Calculated properties

formula & symmetry & system & method & remark & result \\
\hline
In$_{2}$Mg$_{2}$Ba & I4/mmm & - & rSCAN & - & density of states within about 0.2 eV of the Fermi level 0.485 states/eV per atom \\
Al$_{4}$AgCuIr$_{2}$ & C222 & - & HSE06 & - & density of states within about 0.2 eV of the Fermi level 0.053 states/eV per atom; shear modulus (Hill average) 104.7 GPa; Young's modulus (Hill average) 264.1 GPa; Poisson's ratio (Hill average) 0.261; longitudinal speed of sound in a polycrystal 5.717 km/s; transverse speed of sound in a polycrystal 3.253 km/s \\
indium phosphide (InP) & P$\bar{6}$m2 & - & revTPSS & - & density of states within about 0.2 eV of the Fermi level 0.470 states/eV per atom; mean Fermi velocity 8.571 10⁵ m/s \\
Sn$_{2}$MoNb$_{5}$ & P$\bar{4}$m2 & - & LDA & - & density of states within about 0.2 eV of the Fermi level 1.163 states/eV per atom \\
MoSi2-type AlAu$_{2}$ & - & +1% biaxial strain in the (001) plane, other dimensions held & LDA & - & density of states within about 0.2 eV of the Fermi level 0.235 states/eV per atom; mean Fermi velocity 11.75 10⁵ m/s; energy relative to the unstrained cell 3.270 meV/atom; mean in-plane stress, positive in tension 3.135 GPa \\
CaYSbS & R3m & - & PBEsol & - & density of states within about 0.2 eV of the Fermi level 0.157 states/eV per atom; mean Fermi velocity 4.418 10⁵ m/s \\
Sc2SeO & R-3m & - & r²SCAN & - & density of states within about 0.2 eV of the Fermi level 0.162 states/eV per atom; mean Fermi velocity 2.650 10⁵ m/s \\
ScRu3B2 & P6/mmm & on the lattice of LuRu3B2 & LDA & - & density of states within about 0.2 eV of the Fermi level 0.634 states/eV per atom \\
AgCdScY & F$\bar{4}$3m & - & HSE06 & - & density of states within about 0.2 eV of the Fermi level 0.610 states/eV per atom; mean Fermi velocity 5.532 10⁵ m/s \\
AuAg3 & I4/mmm & - & PBEsol & - & density of states within about 0.2 eV of the Fermi level 0.267 states/eV per atom; mean Fermi velocity 12.88 10⁵ m/s; Drude plasma energy (mean over directions) 8.409 eV; Drude plasma energy (in the basal plane) 8.335 eV; Drude plasma energy (along c) 8.556 eV; resistivity times mean free path, ρλ (mean over directions) 9.230 10⁻¹⁶ Ω m² \\
Co$_{2}$PtFe$_{3}$ & Cmmm & - & PBEsol & doubtful & density of states within about 0.2 eV of the Fermi level 1.124 states/eV per atom; spin polarisation near the Fermi level -43.06 % \\
WNb2Mo5 & I4/mmm & - & AM05 & - & density of states within about 0.2 eV of the Fermi level 0.479 states/eV per atom \\
Sc$_{3}$N$_{2}$ & R$\bar{3}$m & - & HSE06 & - & density of states within about 0.2 eV of the Fermi level 0.462 states/eV per atom; elastic constant C11 300.2 GPa; elastic constant C12 80.80 GPa; elastic constant C13 39.97 GPa; elastic constant C33 271.2 GPa; elastic constant C44 -48.45 GPa \\
WPtCu & P4/nmm & - & WC & - & density of states within about 0.2 eV of the Fermi level 0.452 states/eV per atom \\
Ga$_{3}$RuCa$_{2}$ & R$\bar{3}$m & - & mBEEF & - & density of states within about 0.2 eV of the Fermi level 0.568 states/eV per atom \\
RhYC$_{2}$ & Amm2 & +2% uniaxial strain along [010], other dimensions held & LDA & - & density of states within about 0.2 eV of the Fermi level 0.193 states/eV per atom \\
AgLaSb & P6$_{3}$/mmc & - & HSE06 & - & density of states within about 0.2 eV of the Fermi level 0.536 states/eV per atom \\
ZrAu6Al & P4/mmm & - & LDA & - & density of states within about 0.2 eV of the Fermi level 0.605 states/eV per atom \\
MnAg2SnTe4 & I-42m & - & r2SCAN+rVV10 & - & density of states within about 0.2 eV of the Fermi level 0.051 states/eV per atom; spin polarisation near the Fermi level 14.22 %; largest spin moment on one atom 4.477 μB \\
AuY & Cmcm & - & r²SCAN & - & density of states within about 0.2 eV of the Fermi level 0.682 states/eV per atom; mean Fermi velocity 3.906 10⁵ m/s; Drude plasma energy (mean over directions) 3.778 eV; resistivity times mean free path, ρλ (mean over directions) 16.25 10⁻¹⁶ Ω m² \\
VPd3 & Pm-3m & +1.6% biaxial strain in the (111) plane & SCAN+rVV10 & not the ground state & density of states within about 0.2 eV of the Fermi level 1.157 states/eV per atom; mean Fermi velocity 2.342 10⁵ m/s; spin polarisation near the Fermi level 79.79 %; largest spin moment on one atom 1.619 μB; mean in-plane stress, positive in tension 5.495 GPa \\
InZn$_{2}$Ca$_{2}$ & Immm & - & HSEsol & - & density of states within about 0.2 eV of the Fermi level 0.381 states/eV per atom \\
NiB & I41/amd & - & r²SCAN & - & density of states within about 0.2 eV of the Fermi level 0.554 states/eV per atom \\
V$_{2}$CP MAX phase & - & - & LAK & - & density of states within about 0.2 eV of the Fermi level 0.403 states/eV per atom \\